First-principles data

| formula | space group | method | crystal density [g/cc] | energy relative to competing phases [meV per atom] | cohesive energy per atom [eV per atom] | total density of states (TDOS) at EF [per eV per atom] |
|---|---|---|---|---|---|---|
| ZrOsGe (zirconium osmium germanide) | P-62m | r2SCAN | 11.79 | 21 | 6.58 | 0.44 |